Relaxed structures from a DFT study of interstitial Zn at the As core of the 90° Shockley partial in AlAs (F-43m)

They can include metastable forms and reference structures, such as a clean host or a free molecule. Learned potentials proposed many of the starting structures, and made any amorphous part.

The defect in the dipole's cell (Al288As288Zn, charge +2), relaxed in r2SCAN:
577
Lattice="19.6482 -19.728 0.0167 22.0094 19.728 -0.0284 0 0 16.0645" pbc="T T T"
Al 22.737 -16.022 0.017
As 22.631 -13.564 0.01
As 15.683 -13.548 0.011
Al 18.013 -12.727 0.011
As 10.989 -10.27 0.029
As 17.979 -10.267 0.007
Al 20.303 -9.449 0.004
As 20.338 -6.987 0.001
Al 29.519 -6.239 0.012
Al 8.611 -6.13 0.022
As 29.561 -3.777 0.001
As 8.523 -3.674 0.023
Al 3.821 -2.868 0.018
As 38.239 -0.423 -0.009
Al 1.119 0.415 0.021
Al 7.937 0.404 0.044
As 35.48 2.846 0.003
As 21.195 2.877 -0.01
Al 23.523 3.716 -0.012
Al 16.692 3.765 -0.004
As 30.649 6.109 0.039
As 16.755 6.205 0.003
As 23.633 6.173 -0.004
Al 19.051 7.009 -0.003
Al 25.961 6.988 0.003
Al 32.982 6.971 0.005
As 12.152 9.426 -0.015
As 26 9.45 0.001
As 19.066 9.46 0.002
Al 14.454 10.218 0.022
Al 21.367 10.287 -0.002
Al 28.325 10.276 0.014
As 21.324 12.749 -0.003
As 28.302 12.74 -0.001
Al 16.715 13.487 -0.01
Al 23.634 13.565 -0.007
As 23.518 16.025 -0.016
Al 18.877 16.836 -0.007
As 3.452 -0.42 0.083
Al 30.629 3.628 0.084
As 14.425 12.666 0.064
Al 31.868 -3.07 0.188
Al 13.978 0.622 0.251
As 32.337 -0.652 0.616
Al 11.654 0.613 1.359
As 34.599 -0.657 1.57
As 12.262 -3.582 1.86
As 28.813 -0.48 1.937
Al 24.369 0.428 1.926
As 10.969 2.935 1.924
As 16.991 -16.829 2.001
Al 19.314 -16.005 2.016
As 19.178 -13.553 2.018
As 26.063 -13.528 1.993
Al 14.477 -12.752 2.013
Al 21.492 -12.733 2.017
As 14.474 -10.277 2.017
As 21.45 -10.277 2.011
As 28.331 -10.276 1.994
Al 30.645 -9.527 2.004
Al 9.824 -9.4 2.037
Al 16.815 -9.449 2.017
Al 23.757 -9.449 2.01
As 30.632 -7.095 2.007
As 16.857 -6.981 2.019
As 23.782 -6.992 2.005
As 9.843 -6.91 2.026
Al 19.195 -6.163 2.011
Al 26.09 -6.189 2.001
Al 12.192 -6.066 1.955
As 5.042 -3.676 2.029
As 19.33 -3.699 2.012
As 26.182 -3.726 1.994
Al 35.106 -3.055 1.992
Al 21.669 -2.861 1.997
Al 28.485 -2.943 2.007
Al 14.702 -2.821 1.98
As 15.28 -0.427 2.048
As 22.02 -0.41 1.978
Al 17.55 0.413 2.019
Al 39.356 0.457 1.992
As 4.228 2.865 2.003
As 17.77 2.872 2.001
As 24.691 2.877 1.986
Al 34.173 3.595 1.977
Al 20.072 3.71 2.002
Al 27.054 3.682 1.995
Al 6.489 3.754 1.966
Al 13.232 3.804 1.965
As 27.137 6.149 2.006
As 34.148 6.083 2.015
As 13.296 6.237 2.001
As 20.178 6.168 2.004
Al 8.708 7.015 1.955
Al 15.604 6.994 2.008
Al 22.486 7.002 2.005
Al 29.479 6.962 2.047
As 15.612 9.438 2.025
As 29.514 9.446 2.023
As 22.522 9.463 2.005
Al 17.908 10.258 2.009
Al 24.84 10.286 2.007
As 17.869 12.715 2.007
As 24.816 12.75 2.001
Al 20.159 13.553 2.007
Al 27.137 13.588 2.008
As 20.041 16.021 2.002
Al 22.337 16.845 1.991
As 22.014 19.304 1.997
Al 32.921 -6.318 2.111
Al 7.365 -2.798 2.062
Al 4.67 0.423 2.057
As 31.766 2.758 2.146
As 32.857 -3.88 2.241
As 7.044 -0.348 2.186
Al 31.05 0.383 2.437
Zn 34.785 0.527 3.609
As 11.805 -0.396 3.667
Al 11.202 -2.768 3.925
Al 27.684 0.416 3.898
Al 9.855 3.8 3.939
As 20.453 -16.866 4.021
Al 22.759 -16.026 4.034
As 22.63 -13.572 4.026
As 15.676 -13.531 4.033
Al 18.02 -12.73 4.025
Al 24.929 -12.742 4.016
As 10.988 -10.271 4.038
As 17.981 -10.274 4.024
As 24.882 -10.292 4.015
Al 20.305 -9.455 4.019
Al 27.184 -9.495 4.005
Al 13.314 -9.402 4.017
As 27.18 -7.055 4.01
As 20.341 -6.995 4.016
As 13.339 -6.915 3.994
Al 29.494 -6.341 4.016
Al 22.656 -6.164 4.012
Al 15.699 -6.129 4.024
Al 8.686 -6.014 4.035
As 29.484 -3.919 4
As 15.805 -3.661 4.028
As 22.78 -3.704 4.005
As 36.289 -3.745 4.012
As 8.722 -3.498 4.039
Al 3.816 -2.88 4.029
Al 18.188 -2.858 4.017
Al 25.096 -2.88 4
As 3.503 -0.423 4.033
As 25.387 -0.423 3.973
As 38.293 -0.426 4.013
Al 1.186 0.415 3.996
Al 14.092 0.401 4.002
Al 20.921 0.424 4.018
As 28.207 2.838 4.026
As 14.326 2.869 3.955
As 21.205 2.877 4.007
As 7.564 3.009 4
Al 16.624 3.695 3.994
Al 23.534 3.713 3.998
Al 37.857 3.766 3.953
As 9.856 6.24 3.957
As 16.722 6.152 4.013
As 23.646 6.176 4.007
Al 12.153 7.025 3.999
Al 19.025 6.977 4.008
Al 25.974 7.002 4.011
Al 32.975 6.972 4.024
As 19.054 9.435 4.012
As 12.15 9.46 4.011
As 26.022 9.473 4.012
Al 14.465 10.214 4.039
Al 21.357 10.269 4.013
Al 28.352 10.318 4.022
As 21.322 12.73 4.01
As 28.364 12.804 4.011
Al 16.723 13.509 4.018
Al 23.633 13.549 4.007
As 23.519 16.008 3.993
Al 18.909 16.825 4.031
As 18.581 -0.415 4.064
As 35.447 2.915 4.055
Al 30.609 3.627 4.137
As 30.642 6.106 4.078
As 14.449 12.654 4.079
Al 31.694 -3.047 4.254
Al 8.06 0.614 4.272
As 31.195 -0.622 4.786
Al 36.805 1.082 5.268
Al 10.393 0.631 5.354
As 28.87 -0.617 5.771
As 34.765 -0.496 5.855
As 10.973 2.957 5.928
Al 13.251 3.749 5.947
As 16.924 -16.905 6.032
Al 19.312 -16.038 6.027
As 19.156 -13.582 6.039
As 26.065 -13.523 6.04
Al 21.48 -12.753 6.034
As 21.439 -10.293 6.03
As 28.338 -10.272 6.015
As 14.491 -10.244 6.024
Al 23.747 -9.463 6.02
Al 30.647 -9.501 6.037
Al 9.823 -9.402 6.046
Al 16.828 -9.438 6.031
As 30.641 -7.061 6.044
As 16.868 -6.977 6.021
As 23.77 -7.008 6.021
As 9.842 -6.911 6.041
Al 19.203 -6.163 6.023
Al 26.079 -6.217 6.019
Al 12.19 -6.074 6.021
As 26.151 -3.764 6.015
As 5.024 -3.702 6.033
As 19.336 -3.704 6.016
As 12.252 -3.585 6.018
Al 28.458 -3.038 5.996
Al 35.139 -2.978 6.012
Al 21.673 -2.866 6.016
Al 7.339 -2.82 6.032
As 22.024 -0.418 6.024
Al 39.539 0.345 6.013
Al 24.34 0.442 5.999
As 4.226 2.87 6.036
As 17.734 2.868 6.012
As 24.673 2.889 6.014
Al 20.056 3.699 6.01
Al 27.024 3.709 6.013
Al 6.495 3.759 6.032
As 13.29 6.193 5.994
As 20.167 6.16 6.017
As 27.127 6.17 6.026
As 34.183 6.203 6.042
Al 8.715 7.013 5.977
Al 15.594 6.979 6.019
Al 22.482 6.991 6.015
As 15.61 9.426 6.044
As 22.518 9.452 6.019
As 29.508 9.463 6.037
Al 17.909 10.244 6.019
Al 24.837 10.275 6.02
As 17.88 12.7 6.016
As 24.809 12.737 6.016
Al 20.173 13.537 6.023
Al 27.129 13.568 6.015
As 20.073 16.002 6.025
Al 22.377 16.818 6.018
As 22.188 19.285 6.025
Al 14.507 -12.706 6.053
Al 32.942 -6.301 6.1
Al 14.662 -2.826 6.055
As 6.816 -0.411 6.136
As 15.003 -0.372 6.137
Al 4.528 0.414 6.089
Al 17.398 0.423 6.054
Al 34.234 3.759 6.107
Al 29.466 6.986 6.063
As 32.91 -3.853 6.181
As 31.927 2.852 6.171
Al 32.56 0.481 6.504
As 10.366 -0.386 7.693
Al 35.986 0.448 7.847
Al 10.87 -2.809 7.947
As 25.545 -0.418 7.944
Al 27.922 0.423 7.9
Al 9.879 3.788 7.939
As 22.633 -13.563 8.044
Al 24.922 -12.699 8.032
As 17.978 -10.273 8.041
As 24.896 -10.251 8.03
Al 20.302 -9.453 8.038
Al 27.206 -9.455 8.022
Al 13.322 -9.426 8.039
As 13.366 -6.955 8.012
As 20.339 -6.991 8.035
As 27.227 -7.001 8.028
Al 15.717 -6.155 8.033
Al 22.658 -6.163 8.03
Al 29.535 -6.218 8.046
As 36.289 -3.791 8.013
As 15.848 -3.695 8.027
As 22.787 -3.699 8.025
As 29.602 -3.749 8.037
Al 18.21 -2.876 8.028
Al 25.108 -2.866 8.016
As 18.563 -0.429 8.023
As 38.297 -0.445 7.981
Al 20.888 0.426 8.011
As 7.636 2.888 8.02
As 21.188 2.877 8.021
As 28.231 2.862 7.999
As 14.35 3.03 8.011
Al 16.674 3.747 8.023
Al 23.519 3.717 8.02
Al 37.782 3.718 8.044
As 9.855 6.223 7.983
As 16.738 6.19 8.031
As 23.631 6.175 8.028
Al 12.161 6.992 8.005
Al 19.041 6.998 8.026
Al 25.961 6.991 8.036
As 12.156 9.428 8.016
As 19.061 9.452 8.032
As 26.001 9.455 8.035
Al 21.367 10.274 8.031
Al 28.327 10.283 8.047
As 21.332 12.734 8.034
As 28.309 12.75 8.032
Al 16.724 13.481 8.021
Al 23.644 13.552 8.032
As 23.54 16.01 8.034
Al 18.906 16.813 8.027
As 20.436 -16.863 8.053
Al 22.742 -16.021 8.051
As 15.679 -13.554 8.052
Al 18.009 -12.734 8.052
As 10.983 -10.252 8.063
Al 8.62 -6.12 8.053
As 8.54 -3.656 8.055
Al 3.841 -2.873 8.059
As 3.506 -0.422 8.135
Al 1.188 0.42 8.109
Al 8.005 0.43 8.092
As 35.447 2.86 8.067
Al 30.612 3.648 8.135
As 30.642 6.125 8.072
Al 32.971 6.995 8.057
Al 14.458 10.219 8.053
As 14.433 12.668 8.095
Al 31.917 -3.022 8.248
Al 14.078 0.633 8.191
As 32.479 -0.612 8.765
Al 11.522 0.641 9.571
As 34.794 -0.61 9.734
As 12.255 -3.597 9.906
As 26.064 -13.521 10.025
As 21.451 -10.278 10.043
As 28.335 -10.273 10.026
Al 30.651 -9.523 10.036
Al 23.757 -9.449 10.042
As 30.642 -7.089 10.038
As 23.786 -6.993 10.036
Al 19.194 -6.164 10.043
Al 26.094 -6.187 10.032
Al 12.19 -6.082 9.993
As 19.328 -3.701 10.045
As 26.19 -3.724 10.022
Al 35.152 -3.046 10.035
Al 21.666 -2.863 10.028
Al 28.495 -2.936 10.034
Al 14.683 -2.847 10.014
As 28.835 -0.475 9.953
As 22.01 -0.411 10.011
Al 17.503 0.422 10.039
Al 24.361 0.43 9.959
Al 39.337 0.43 10.025
As 4.232 2.867 10.04
As 17.75 2.874 10.033
As 24.685 2.878 10.018
As 10.962 2.979 9.969
Al 20.063 3.709 10.031
Al 27.049 3.684 10.03
Al 6.491 3.764 10.006
Al 13.239 3.816 10.034
As 34.14 6.099 10.047
As 13.293 6.242 10.035
As 20.17 6.167 10.036
As 27.134 6.151 10.04
Al 8.71 7.017 9.991
Al 15.605 6.991 10.044
Al 22.483 6.999 10.038
As 22.521 9.46 10.042
Al 17.908 10.253 10.042
Al 24.841 10.285 10.044
As 17.869 12.709 10.042
As 24.82 12.749 10.044
Al 20.163 13.539 10.041
Al 27.141 13.589 10.046
As 20.049 16 10.039
Al 22.339 16.841 10.029
As 22.006 19.297 10.032
As 16.979 -16.847 10.05
Al 19.295 -16.011 10.06
As 19.175 -13.558 10.054
Al 14.473 -12.756 10.064
Al 21.488 -12.736 10.051
As 14.474 -10.278 10.05
Al 9.82 -9.396 10.075
Al 16.813 -9.45 10.051
As 16.856 -6.981 10.052
As 9.838 -6.907 10.062
Al 32.933 -6.311 10.144
As 5.051 -3.673 10.075
Al 7.375 -2.794 10.1
As 15.183 -0.421 10.088
Al 4.692 0.428 10.112
Al 34.167 3.609 10.081
Al 29.475 6.968 10.085
As 15.612 9.433 10.056
As 29.51 9.451 10.057
As 7.078 -0.34 10.218
As 31.748 2.787 10.18
As 32.894 -3.87 10.28
Al 31.059 0.416 10.482
As 11.816 -0.414 11.781
Al 27.692 0.413 11.916
Al 35.743 0.42 11.891
As 24.881 -10.292 12.047
Al 27.184 -9.496 12.038
As 27.179 -7.057 12.04
As 20.341 -6.996 12.046
As 13.339 -6.916 12.032
Al 29.494 -6.348 12.045
Al 22.656 -6.165 12.041
As 29.483 -3.928 12.023
As 22.78 -3.705 12.034
Al 18.183 -2.858 12.048
Al 25.095 -2.88 12.025
Al 11.189 -2.798 11.975
As 25.392 -0.424 11.997
As 38.121 -0.423 11.969
Al 1.133 0.419 12.049
Al 20.894 0.424 12.04
As 14.328 2.88 12.013
As 21.198 2.876 12.035
As 35.45 2.861 12.042
As 7.56 3.013 12.039
Al 16.63 3.699 12.044
Al 23.529 3.711 12.03
Al 37.793 3.705 12.022
Al 9.85 3.803 12.021
As 9.855 6.241 11.994
As 23.643 6.174 12.041
Al 12.153 7.022 12.043
Al 19.025 6.978 12.045
Al 25.972 6.999 12.046
As 19.053 9.435 12.047
As 12.148 9.456 12.044
As 26.021 9.47 12.049
Al 21.356 10.269 12.049
As 21.318 12.73 12.05
As 28.363 12.802 12.049
Al 23.626 13.555 12.045
As 23.507 16.015 12.04
Al 18.882 16.848 12.03
As 20.446 -16.856 12.062
Al 22.748 -16.023 12.066
As 15.678 -13.565 12.06
As 22.629 -13.569 12.057
Al 18.006 -12.737 12.059
Al 24.926 -12.741 12.05
As 10.988 -10.269 12.073
As 17.979 -10.278 12.054
Al 20.302 -9.456 12.051
Al 13.315 -9.404 12.052
Al 15.697 -6.126 12.056
Al 8.684 -6.018 12.077
As 36.282 -3.77 12.068
As 15.798 -3.654 12.063
As 8.714 -3.501 12.083
Al 3.804 -2.875 12.068
As 3.459 -0.421 12.057
As 18.538 -0.41 12.086
Al 14.094 0.421 12.108
As 28.203 2.837 12.058
As 30.641 6.114 12.112
As 16.721 6.154 12.05
Al 32.979 6.973 12.06
Al 14.463 10.205 12.072
Al 28.351 10.316 12.059
As 14.448 12.64 12.11
Al 16.72 13.498 12.057
Al 30.603 3.636 12.173
Al 31.693 -3.056 12.277
Al 8.052 0.619 12.325
As 31.166 -0.636 12.781
Al 10.36 0.618 13.451
As 28.868 -0.628 13.794
As 34.79 -0.476 13.92
As 28.334 -10.276 14.047
Al 26.076 -6.219 14.049
As 26.143 -3.766 14.041
As 19.336 -3.702 14.045
Al 28.45 -3.049 14.016
Al 21.673 -2.865 14.044
As 22.019 -0.416 14.04
Al 24.34 0.44 14.021
Al 39.296 0.418 14.001
As 10.986 2.945 13.984
As 24.672 2.886 14.044
Al 13.268 3.744 14.029
Al 20.061 3.699 14.044
Al 27.024 3.703 14.044
As 13.291 6.19 14.034
Al 8.71 7.01 14.017
Al 22.482 6.991 14.049
Al 27.122 13.566 14.05
As 20.036 16.022 14.046
Al 22.33 16.855 14.043
As 22.004 19.315 14.024
As 16.958 -16.854 14.058
Al 19.283 -16.024 14.066
As 19.166 -13.567 14.068
As 26.06 -13.524 14.072
Al 14.511 -12.717 14.064
Al 21.481 -12.744 14.066
As 14.492 -10.251 14.054
As 21.441 -10.286 14.061
Al 23.747 -9.461 14.052
Al 30.643 -9.507 14.071
Al 9.826 -9.406 14.082
Al 16.827 -9.438 14.059
As 30.634 -7.069 14.075
As 16.867 -6.976 14.051
As 23.767 -7.007 14.052
As 9.843 -6.915 14.079
Al 32.937 -6.311 14.127
Al 19.203 -6.161 14.052
Al 12.19 -6.071 14.06
As 5.013 -3.706 14.066
As 12.252 -3.582 14.064
Al 35.115 -2.944 14.053
Al 7.324 -2.813 14.074
Al 14.664 -2.801 14.095
As 6.755 -0.414 14.145
Al 4.483 0.412 14.106
Al 17.38 0.422 14.102
As 4.217 2.872 14.064
As 17.746 2.867 14.051
Al 34.264 3.706 14.076
Al 6.486 3.758 14.073
As 20.17 6.16 14.051
As 27.128 6.165 14.059
As 34.194 6.166 14.061
Al 15.594 6.979 14.061
Al 29.468 6.982 14.098
As 15.608 9.424 14.079
As 22.517 9.453 14.055
As 29.509 9.459 14.073
Al 17.907 10.243 14.056
Al 24.835 10.275 14.054
As 17.874 12.695 14.055
As 24.803 12.736 14.05
Al 20.158 13.556 14.053
As 32.902 -3.872 14.202
As 14.999 -0.353 14.226
As 31.936 2.838 14.186
Al 32.559 0.452 14.443
As 10.225 -0.413 15.725
Al 27.927 0.417 15.932
Al 35.936 0.419 15.878
As 13.368 -6.958 16.045
As 36.268 -3.786 16.046
Al 25.108 -2.867 16.046
Al 10.839 -2.794 15.975
As 18.585 -0.429 16.049
As 25.546 -0.42 15.97
Al 20.9 0.426 16.037
As 7.628 2.876 16.048
As 28.239 2.855 16.031
Al 37.805 3.726 16.038
Al 9.878 3.774 15.994
As 9.852 6.215 16.016
Al 12.157 6.989 16.043
As 20.438 -16.857 16.074
Al 24.919 -12.702 16.066
As 24.89 -10.255 16.063
Al 27.199 -9.463 16.054
Al 13.323 -9.429 16.066
As 27.212 -7.012 16.06
Al 15.718 -6.152 16.063
Al 22.657 -6.161 16.062
As 15.852 -3.695 16.057
As 22.786 -3.696 16.056
Al 18.212 -2.871 16.059
As 14.409 3.018 16.05
